r2SCAN+rVV10 gives the reaction O-H* + Al(acac)3 → O-Al(acac)2* + Hacac (first ligand exchange) on α-cristobalite SiO2(101) at a hydroxyl coverage of 4.9 nm⁻² (one OH per silanol Si) (1.63 nm² cell) a calculated gap of the thin slab with its surface states (before the step) of 6.71 eV and a calculated gap of the thin slab with its surface states (after the step, with any gaseous product gone) of 3.44 eV. HSE06-D3(BJ)//r2SCAN+rVV10 predicts that the etch step (*N)Si(OH)3 + H2O(g) + H2O(g) → *NH + H2O(g) + Si(OH)4(g) (H2O breaking the last Si-N back bond, with a second H2O as the proton's relay; once the site has reacted with 2 H2O) on (0001)-oriented β-Si3N4 covered by NH2 and NH species at respective areal densities of 6.0 and 6.0 per nm² (1.50 nm² cell) has a calculated gap of the thin slab with its surface states (before the step) of 4.47 eV, a highest occupied level of the slab (before the step, relative to vacuum) of -5.23 eV, a lowest unoccupied level of the slab (before the step, relative to vacuum) of -0.76 eV, a calculated gap of the thin slab with its surface states (after the step, with any gaseous product gone) of 4.17 eV, a highest occupied level of the slab (after the step, with any gaseous product gone, relative to vacuum) of -4.90 eV and a lowest unoccupied level of the slab (after the step, with any gaseous product gone, relative to vacuum) of -0.73 eV.